{"compound": "GaBAsSb", "space_group": "I2₁2₁2₁, orthorhombic", "method": "MS-PBEl", "remark": "doubtful", "effective mass of electrons [m_0]": 0.17}
{"compound": "CaO2", "space_group": "C2/c", "method": "hybrid DFT (HSE06)", "calculated band gap [eV]": 5.48}
{"compound": "PdNaCsH₂", "space_group": "I4mm, tetragonal", "method": "DFT (LDA)", "atomic volume [A^3/atom]": 20.3}
{"compound": "BaY2Ag3", "space_group": "P4/mmm", "method": "PET-OMat-S (machine-learned potential)", "atomic volume [A^3/atom]": 27.2}
{"compound": "Al₆P₅As", "space_group": "P-4m2, tetragonal", "system": "under uniaxial strain of -1.6% in the [001] direction", "method": "GFN1-xTB (tight binding)", "atomic volume [A^3/atom]": 21.4}
{"compound": "AlB₂P₂Sb", "space_group": "P3m1, trigonal", "method": "SCAN", "calculated lowest direct bandgap [eV]": 0.887}
{"compound": "HfTl₂Br₂I₄", "space_group": "C2/m, monoclinic", "method": "GLLB-SC", "effective mass of electrons [m_0]": 1.12}
{"compound": "ZnCdC2N4", "space_group": "R-3m", "system": "1 + 1 superlattice", "method": "DFT (PBEsol)", "atomic volume [A^3/atom]": 11.8}